| Formula | Case | Method | Remark | net spin moment, q = +1 [μB] | d_min of the H atom (bond to S, q = +1) [Å] | Q(H) from IAO analysis, charge state +1 [e] |
|---|---|---|---|---|---|---|
| H_i near the a-Al2O3/1L-MoS2 interface | 0.4 Å into the monolayer MoS2 from interface 2, bonded to 1 S at charge +1, bonded to 1 S at charge -1 | HSE06+D3(BJ) | one site in one model | 0.00 | 1.355 | 0.19 |